First-principles data

PBEsol gives rhombohedral Mg4ZnS5 (R3m) a volume of 22 Å³ per atom.